Simulation summary

| compound | space group | case | functional | remark | result |
|---|---|---|---|---|---|
| encounter complex for gas-phase conversion of ZnCl2 and Al(C2H5)3 into Zn(C2H5)Cl and Al(C2H5)2Cl by ligand exchange | - | S = 0 | ωB97X-D3(BJ) | - | r_Al–Cl (bond formed during the reaction) 2.43 Å; Al-Cl Mayer bond order (bond formed by the reaction) 0.38 |
| O-deficient, Sr-doped monoclinic HfO2 (P21/c), 3.12% of cation sites holding Sr and 1.56% of O sites empty for charge neutrality | - | in-plane lattice fixed to the polar phase's (111) plane at -1% biaxial strain, most stable orientation of this phase, one Hf31SrO63 special quasirandom structure | LDA | not checked against measurements; the monoclinic phase is strongly distorted | theoretical band gap (counting any defect levels) 3.8 eV |
| amorphous InGaZnO4 of low density (4.75 g/cm³) | - | 11 O atoms (those within 4 Å of the defect) at an O vacancy (charge 0; the missing O was bonded to 1 In, 1 Ga and 2 Zn; nearest metals Zn at 2.1 Å, Ga at 2.2 Å, In at 2.3 Å, Zn at 2.4 Å and Zn at 3.0 Å) | r2SCAN | not checked against measurements; a learned potential made the glass | mean initial-state ΔE_B(O 1s) relative to the same atoms with no defect -0.14 eV |
| amorphous indium gallium zinc oxide with an atomic ratio of In:Ga:Zn = 2:1:3 | - | O atom (neighbours Zn at 1.94 Å (which has 4 O), Zn at 1.99 Å (4 O), In at 2.10 Å (6 O), In at 2.25 Å (5 O); 2.75 Å from the defect) at an O vacancy holding one H (charge -1; as H on metal; the missing O was bonded to 2 In and 1 Zn; nearest metals Zn at 1.8 Å, In at 2.1 Å, In at 2.3 Å, In at 3.3 Å and In at 3.4 Å) | r2SCAN | such values missed their lab check; a learned potential made the glass; metals trap two of the electrons, and in HSE06 such forms are almost never as stable as charge +1; includes a lasting rearrangement of the glass | electric quadrupole coupling constant C_Q of the O-17 nucleus -2.20 MHz; electric field gradient asymmetry parameter 0.41 |
| the gas-phase dissociative electron attachment e⁻ + BO(OH) → BO + OH⁻ | - | - | B2GP-PLYP-D3(BJ)//ωB97X-D3(BJ) | not checked against measurements | thermochemical threshold at 0 K 4.35 eV |
| Kr–I pair (neutral atoms, isolated) | - | lowest electronic state found, relative to the separated-atom limit | scalar-relativistic r2SCAN | not checked against measurements | pair potential V(r) at r = 2.2 Å 3.966 eV; pair potential V(r) at r = 2.4 Å 1.933 eV; pair potential V(r) at r = 2.6 Å 0.891 eV; pair potential V(r) at r = 2.8 Å 0.376 eV; pair potential V(r) at r = 3 Å 0.132 eV; pair potential V(r) at r = 3.25 Å 0.009 eV |
| the aqueous equilibrium [Cu(H2O)4]⁺ + I⁻ ⇌ [CuI(H2O)3] + H2O | - | - | ωB97M-V/SMD//B3LYP-D4 with 12 explicit outer waters plus a DLPNO-CCSD(T) correction found without them | the same calculation in ωB97M-V/SMD missed its lab check; the method's mean absolute error on like measurements is 2.3 log units | log10 of the stability constant at 25 °C 6.1 |
| the reaction Al(CH3CH(CH2)CH3)2(acac)* → Al(CH3CH(CH2)CH3)2* + acac* on Al/Sc-terminated Al3Sc(111) | - | acac: acetylacetonate | harmonic transition-state theory on r2SCAN+rVV10//rev-vdW-DF2 | the same calculation in rev-vdW-DF2 missed its lab check on barriers; DFT didn't follow the whole path | log10(k_1/s⁻¹), forward step, T = 200 °C 8.6; log10(k_1/s⁻¹), forward step, T = 300 °C 9.5; log10(k_1/s⁻¹), forward step, T = 400 °C 10.1; 300 °C reverse rate constant per site at unit coverages, log10(k/s⁻¹) 6.2; log10 of the reactive sticking probability at 300 °C 0.0 |
| reaction RhO(Cp)* → Rh(Cp)* + O* on Rh(111) | - | - | optB88-vdW//rev-vdW-DF2 | the same calculation in rev-vdW-DF2 missed its lab check | activation energy from the adsorbed reactant 0.14 eV |
| SrIr2B2 | No. 70 | r2SCAN-optimized geometry with lattice parameters a < b < c | HSE06 | - | G/A (ballistic) across (111) 0.144 ×10¹⁵ S/m² |
| surface step SiCl3OH(ads) → SiCl2OH(ads) + Cl(ads) on CsCl-structured RuSi(110) with mixed Ru/Si termination | - | - | harmonic transition-state theory on r2SCAN+rVV10//rev-vdW-DF2 | the same calculation in rev-vdW-DF2 missed its lab check on barriers | log10(k_1/s⁻¹), forward step, T = 200 °C 2.8; log10(k_1/s⁻¹), forward step, T = 300 °C 4.4; log10(k_1/s⁻¹), forward step, T = 400 °C 5.5; 300 °C reverse rate constant per site at unit coverages, log10(k/s⁻¹) -2.3; log10 of the reactive sticking probability at 300 °C -6.8 |
| monoclinic hafnium oxide | - | Cu_i migration, path: the lowest for long-range travel, charge +2 | PBEsol | a rival form or path lies close; the supercell may bias an open shell's anisotropy; not checked against measurements | lowest eigenvalue of the saddle-point elastic dipole tensor relative to the orientation-averaged ground state (positive for lattice expansion) 0.5 eV; intermediate principal value of the saddle-point elastic dipole tensor relative to the orientation-averaged ground state (positive = expansive) 10.3 eV; largest principal value of the saddle-point elastic dipole tensor relative to the orientationally averaged ground-state dipole tensor (positive for lattice expansion) 16.2 eV |
| orthorhombic Pca2₁ ZrO2 | - | (101) film, equibiaxial strain +1% (tensile positive) | LDA | not checked against measurements | theoretical band gap 3.9 eV |
| O vacancy with added S near the amorphous HfO2/amorphous InGaZn4O7 interface | - | z = 0.2 Å into amorphous HfO2, with z = 0 at interface 1 | HSE06 | one site in one model; shallow levels aren't counted; includes a wider rearrangement of the stack | lowest-formation-energy charge state with the Fermi level at the valence band edge of amorphous InGaZn4O7 4 e; charge state of lowest formation energy at the conduction band minimum of amorphous InGaZn4O7 0.00 e |
| N3≡Ga• dangling bond near the Si3N4/GaN polar-face interfaces | - | Si3N4/Ga-polar GaN(0001) interface 1, 0.6 Å away on the GaN side, E_F = E_V(GaN), relative to H2 molecules | r2SCAN | one site in one model; the defect moves or rebonds away from this site; not checked against measurements | defect formation energy at charge -1, measured from the H-passivated configuration of the site 2.83 eV |
| Hf0.5Zr0.5O2 (polar orthorhombic, No. 29) doped with Gd and Ta on 12.5% and 12.5% of the cation sites respectively | - | unstressed, a single quasi-random Hf12Zr12Gd4Ta4O64 supercell, uniform P reversal in which polar and spacer layers trade places | r2SCAN+rVV10 | - | mean anion displacement between the two polarization states, relative to the cations 0.569 Å; effective charge per anion over the polarization reversal path -1.96 e |
| H2O on unpassivated, bare Al(111) | - | intact molecule, surface coverage 0.91 nm^-2 | r2SCAN+rVV10 | - | min. d(O–Al), adsorbate O to surface Al 2.09 Å; largest O-H bond length change, adsorbed minus free molecule 0.011 Å |
| c-silicon | - | nearest-neighbor C_i–N_i pair, defect charge -1, Cs point symmetry | r2SCAN | - | average N–Si bond length (3 bonds of the defect N, 64-site supercell, single k-point) 1.742 Å; average C–Si bond length (3 bonds of the defect C, 64-site supercell, single k-point) 1.777 Å; net integrated spin magnetization 0 μB |
| gas-phase dissociative ionization e⁻ + AlH(OtBu) → Al(OtBu)⁺ + H + 2 e⁻ | - | - | r2SCAN-D4//ωB97X-D3(BJ) | not checked against measurements | thermochemical threshold at 0 K 9.90 eV |
| amorphous oxide of Ga and Zn in the atomic ratio 1:1 | - | O vacancy holding one H (charge 0; as H on metal; the missing O was bonded to 2 Ga and 2 Zn; nearest metals Zn at 1.9 Å, Zn at 2.0 Å, Ga at 2.4 Å, Ga at 2.4 Å and Zn at 3.1 Å) | LAK on r2SCAN geometries | not checked against measurements; a learned potential made the glass; this form is never the stable one in HSE06 | rms width of the whole ESR spectrum from In, Ga and H hyperfine coupling 78.6 mT; RMS field spread σ_B of the whole In, Ga and H EPR hyperfine pattern about its center of gravity (largest single-nucleus contribution excluded) 3.4 mT; participation ratio (PR) of the spin density as a fraction of a roughly 160-atom cell 0.042 |
| sublimation Rh2(cod)2Cl2(s) → Rh2(cod)2Cl2(g) | - | crystalline molecular solid, P21/c symmetry, primitive-cell Z = 4 | r2SCAN-D4//rev-vdW-DF2 | the same calculation in rev-vdW-DF2 missed its lab check on differences between like compounds | static sublimation energy without vibrational contributions 133.0 kJ mol⁻¹; sublimation enthalpy at 298 K from the static energy with a −2RT correction 128.1 kJ mol⁻¹; D4 dispersion contribution to the static sublimation energy 90.1 kJ mol⁻¹ |
| Ir–Pt pair (neutral atoms, isolated) | - | lowest electronic state found, relative to the separated-atom limit | scalar-relativistic r2SCAN | not checked against measurements; lacks spin-orbit coupling, which matters here | pair potential V(r) at r = 1.1 Å 193.7 eV; pair potential V(r) at r = 1.2 Å 118.9 eV; pair potential V(r) at r = 1.3 Å 72.92 eV; pair potential V(r) at r = 1.4 Å 44.07 eV; pair potential V(r) at r = 1.5 Å 25.68 eV; pair potential V(r) at r = 1.6 Å 13.96 eV |
| La2Rh2In | No. 127 | relaxed using the r2SCAN functional | LAK + Boltzmann transport with a constant mean free path | the same calculation in r2SCAN missed its lab check | apparent carrier concentration from the magnitude of the mean Hall coefficient at 295 K 2.66 ×10²² cm⁻³; Hall mobility μ_H at 295 K per nanometer of mean free path 1.01 cm²/(V s) |
| clean RuAl(110) surface | - | surface Al atom (bonded to 6 Ru and 4 Al, and to Cl and P of the adsorbate; level with the adsorbate-free surface's top heavy atom; one of 2 alike) beside reacted PCl3 (split into P (on Al and Ru) and 3 × Cl (on Al and Ru)), surface coverage 1.00 nm⁻² | RPBE ΔSCF on r2SCAN+rVV10 geometries | its lab check passed, but had no case like this; its calibration, in a metal, may not carry over; other products may be lower | Al 2p3/2 binding energy (referenced to the Fermi level, calibrated to one measured line) 72.77 eV |